Computed values

Within LDA, a sheet of SiTe (Cmc21) (3 layers) is found to have an ionisation energy of 4.28 eV.

Within HISS, a (0 0 1) slab of orthorhombic Rb2PdN2O4Cl2 (Cmce, #64) (thickness t = 11.6 Å) is found to have an ionisation energy of 7.90 eV.